Calculated properties

HfN in Fm-3m, cubic, nickel incorporated on the nitrogen sublattice | optB86b-vdW on r2SCAN geometries (remark: not checked against measurements) | Ni impurity formation energy, referenced to bulk Ni and N2 4.87 eV
FSG (SiOF) with 7 at.% F (modeled as Si36F8O68), one He atom, most favorable site in one cell, center to nearest glass atom 2.91 Å before insertion, shortest contact after insertion 2.92 Å for He–O | rev-vdW-DF2 on r2SCAN+rVV10 geometries (remark: not checked against measurements; the glass is a bond-switching model) | energy of solution from the gas phase (negative if energetically favourable) -0.05 eV
amorphous SiO2 of ordinary density, built by bond switching, one CO2 molecule, at one cell's lowest site, centred 2.98 Å from the nearest atom of the undisturbed glass, closest contact O to O 2.85 Å | rev-vdW-DF2 on r2SCAN+rVV10 geometries (remark: not checked against measurements; the glass is a bond-switching model) | energy of solution from the gas phase (negative if energetically favourable) -0.36 eV
Cu interstitial in a-ZrSiO4, total charge +1, E_F halfway between the band edges, sample mean over cells with the metal at each cell's lowest-energy site | HSE06 on r2SCAN geometries (remark: not checked against measurements; a learned potential made the glass) | solution energy (atomic Cu reference) -3.12 eV
CuAl2 in I4/mcm, tetragonal, chromium incorporated on the copper sublattice, chemical potentials bounded by the elemental phases or spontaneous vacancy formation, competing compounds not considered | optB86b-vdW on r2SCAN geometries (remark: not checked against measurements) | solution energy of Cr under Cu-rich conditions, relative to bulk Cr 1.03 eV | solution energy of Cr under Al-rich conditions, relative to bulk Cr 0.55 eV
WN in Pm-3m, cubic, silicon incorporated on the tungsten sublattice | PBEsol on r2SCAN geometries (remark: not checked against measurements) | dissolution energy of Si with elemental bulk Si and W as reference states 2.15 eV
an extra Ru atom in amorphous La2O3, charge -1, Fermi level at mid-gap, mean over cells' lowest sites | PBEsol on r2SCAN geometries (remark: not checked against measurements; a learned potential made the glass; charge or spin leaves the guest in some cells; the glass settled further in some cells; this method may prefer other sites) | E_sol (ref. bulk Ru) 3.63 eV | solution energy (atomic Ru reference) -4.13 eV
Ti2N in P42/mnm, tetragonal, copper incorporated on the nitrogen sublattice | optB86b-vdW on r2SCAN geometries (remark: not checked against measurements) | Cu impurity formation energy, referenced to bulk Cu and N2 7.28 eV
Ir in Fm-3m, cubic, interstitial phosphorus, energetically favored site, phosphorus surrounded by 6 Ir, supplied by PH3 decomposition giving off H2 | r2SCAN+rVV10 on rescaled r2SCAN geometries (remark: not checked against measurements; the small cell strains the interstitial, raising its energy) | dissolution energy neglecting zero-point vibrations 3.25 eV | heat of solution with the ZPE correction calculated in r2SCAN 3.10 eV
W2C in P-31m, Ag on C's site, the lowest of the inequivalent sites | DFT (r2SCAN) (remark: not checked against measurements) | E_sol(Ag), μ_Ag = E_bulk(Ag), μ_C = E(diamond) 6.29 eV
extra lead atom in porous organosilicate glass (SiCOH) with a 2:3 methyl-to-Si ratio, total charge +1, E_F halfway between the band edges, sample mean over cells with the metal at each cell's lowest-energy site | DFT (r2SCAN) (remark: not checked against measurements; the glass is a bond-switching model) | E_sol (ref. bulk Pb) 2.01 eV | solution energy (atomic Pb reference) -0.80 eV
TiAl in P4/mmm, tetragonal, bound F–vacancy pair, with the vacancy on the Al site,, F coordinated by 4 Ti, vacancy formation energy included, F referenced to F2 gas and removed Al to elemental Al | RPBE on rescaled r2SCAN geometries (remark: not checked against measurements; run without spin, though r2SCAN would give the crystal moments) | dissolution energy neglecting zero-point vibrations -0.67 eV | heat of solution with the ZPE correction calculated in r2SCAN -0.64 eV
CoSi2 in Fm-3m, cubic, ruthenium incorporated on the silicon sublattice | optB86b-vdW on r2SCAN geometries (remark: not checked against measurements) | dissolution energy of Ru with elemental bulk Ru and Si as reference states 0.80 eV
NbN in P-6m2, hexagonal, cobalt incorporated on the nitrogen sublattice | RPBE on r2SCAN geometries (remark: not checked against measurements) | Co impurity formation energy, referenced to bulk Co and N2 6.69 eV
Al3Sc in Pm-3m, B trapped at a vacancy of Al, B next to 4 Al and 4 Sc, including the vacancy's formation, B taken from B2H6 with release of H2, removed Al referred to the pure element | PBEsol on rescaled r2SCAN geometries (remark: not checked against measurements) | dissolution energy neglecting zero-point vibrations 2.35 eV | heat of solution with the ZPE correction calculated in r2SCAN 1.96 eV
a-Al2SiO5, one triplet O2 molecule, most stable site in a single supercell, center 2.53 Å from the nearest unperturbed host atom, shortest guest–host distance d(O–O) = 2.70 Å | r2SCAN on r2SCAN+rVV10 geometries (remark: not checked against measurements; a learned potential made the glass; the search can miss sites where the gas takes an electron or reacts) | energy of solution from the gas phase (negative if energetically favourable) 0.19 eV
TaB2 in P6/mmm, hexagonal, copper incorporated on the boron sublattice | RPBE on r2SCAN geometries (remark: not checked against measurements) | dissolution energy of Cu with elemental bulk Cu and B as reference states 1.13 eV
porous organosilicate glass (SiCOH) with two methyl groups to three Si (modelled as Si27C18O45H54), one NH3 molecule, at one cell's lowest site, centred 2.56 Å from the nearest atom of the undisturbed glass, closest contact H to O 2.30 Å | rev-vdW-DF2 on r2SCAN+rVV10 geometries (remark: not checked against measurements; the glass is a bond-switching model) | energy of solution from the gas phase (negative if energetically favourable) -0.36 eV
TiSi2 in Fddd, Ru on Ti's site | RPBE on r2SCAN geometries (remark: not checked against measurements) | dissolution energy of Ru with elemental bulk Ru and Ti as reference states 0.38 eV
TiAlN2 in I41/amd, tetragonal, nickel incorporated on the titanium sublattice, atomically ordered alloy | PBEsol on r2SCAN geometries (remark: not checked against measurements) | dissolution energy of Ni with elemental bulk Ni and Ti as reference states 4.35 eV
WC in P-6m2, Mo on W's site, rich limits set by the pure elements or spontaneous vacancies, ignoring other compounds | PBEsol on r2SCAN geometries (remark: not checked against measurements) | solution energy of Mo under W-rich conditions, relative to bulk Mo 0.04 eV | solution energy of Mo under C-rich conditions, relative to bulk Mo -0.45 eV
extra potassium atom in porous organosilicate glass (SiCOH) with a 2:3 methyl-to-Si ratio, total charge +1, E_F halfway between the band edges, sample mean over cells with the metal at each cell's lowest-energy site | PBEsol on r2SCAN geometries (remark: not checked against measurements; the glass is a bond-switching model) | E_sol (ref. bulk K) -1.59 eV | solution energy (atomic K reference) -2.52 eV
RuAl in Pm-3m, Fe on Ru's site, rich limits set by the pure elements or spontaneous vacancies, ignoring other compounds | optB86b-vdW on r2SCAN geometries (remark: not checked against measurements) | solution energy of Fe under Ru-rich conditions, relative to bulk Fe 0.58 eV | solution energy of Fe under Al-rich conditions, relative to bulk Fe -0.67 eV
an extra Y atom in hydrogenated amorphous silicon carbonitride (SiCN:H) with 39% H, charge +3, Fermi level at mid-gap, mean over cells' lowest sites | PBEsol on r2SCAN geometries (remark: not checked against measurements; the glass is a bond-switching model; the glass settled further in some cells) | E_sol (ref. bulk Y) 2.46 eV | solution energy (atomic Y reference) -2.16 eV
an extra Re atom in amorphous Ti42C17N41, relaxed from the largest voids, mean over sites | DFT (r2SCAN) (remark: not checked against measurements; a learned potential made the glass) | E_sol (ref. bulk Re) 1.26 eV
RuSi in Pm-3m, cubic, bound Cl–vacancy pair, with the vacancy on the Ru site,, Cl coordination: 6 Si + 2 Ru, incl. E_f of the Ru vacancy, μ_Cl from Cl2(g), μ_Ru from elemental Ru | r2SCAN+rVV10 on rescaled r2SCAN geometries (remark: not checked against measurements) | dissolution energy neglecting zero-point vibrations 6.24 eV | heat of solution with the ZPE correction calculated in r2SCAN 6.26 eV
extra barium atom in CH2-bridged organosilicate glass (SiCOH) with a CH2 bridge fraction of 0.25, total charge +2, E_F halfway between the band edges, sample mean over cells with the metal at each cell's lowest-energy site | HSE06 on r2SCAN geometries (remark: not checked against measurements; the glass is a bond-switching model) | solution energy (atomic Ba reference) -3.19 eV
NiAl in Pm-3m, cubic, silver incorporated on the aluminum sublattice | PBEsol on r2SCAN geometries (remark: not checked against measurements) | dissolution energy of Ag with elemental bulk Ag and Al as reference states 1.69 eV
TiC in Fm-3m, cubic, manganese incorporated on the carbon sublattice | optB86b-vdW on r2SCAN geometries (remark: not checked against measurements) | E_sol(Mn), μ_Mn = E_bulk(Mn), μ_C = E(diamond) 5.20 eV
extra tin atom in CH2-bridged organosilicate glass (SiCOH) with a CH2 bridge fraction of 0.25, total charge +1, E_F halfway between the band edges, sample mean over cells with the metal at each cell's lowest-energy site | HSE06 on r2SCAN geometries (remark: not checked against measurements; the glass is a bond-switching model) | solution energy (atomic Sn reference) -0.45 eV
organosilicate glass (SiCOH) with 25% of its bridges as Si-CH2-Si (Si32C16O48H32 model), one H2 molecule, most stable site in a single supercell, center 2.84 Å from the nearest unperturbed host atom, shortest guest–host distance d(H–H) = 2.79 Å | r2SCAN on r2SCAN+rVV10 geometries (remark: not checked against measurements; the glass is a bond-switching model) | energy of solution from the gas phase (negative if energetically favourable) -0.03 eV
an extra Al atom in amorphous Al2O3, charge +1, Fermi level at mid-gap, mean over cells' lowest sites | DD-PBE0 on r2SCAN geometries (remark: not checked against measurements; a learned potential made the glass) | solution energy (atomic Al reference) -4.11 eV